Computed values

a bilayer of MoSSe (Se-Mo-S from the bottom) on MoSSe (S-Mo-Se from the bottom) sliding from AbA BcB to AbA CaC stacking (under a vertical pressure of 1 GPa, sites lettered from the bottom, anions in capitals) was studied in optB86b-vdW (remark: not checked against measurements; sensitive to the choice of valence shells), where its sliding barrier ΔE equals 20.88 meV per unit cell, its E_barrier/A for interlayer sliding equals 2.317 meV/Å² and its interlayer shear strength equals 628 MPa.